First-principles data

| formula | theory | remark | Mo-C bond length in the transition state (breaking bond) [Å] | imaginary frequency of the transition state (magnitude, rigid slab) [cm⁻¹] | Bader charge on the adsorbate in the transition state (net) [e] | ZPVE correction to the forward barrier height [eV] |
|---|---|---|---|---|---|---|
| reaction Mo((CH3)3CN)Cl* → MoCl* + (CH3)3CN* on Mo(110) | rev-vdW-DF2 | the saddle is mainly another motion than the bond's breaking | 2.66 | 34 | -1.28 | 0.00 |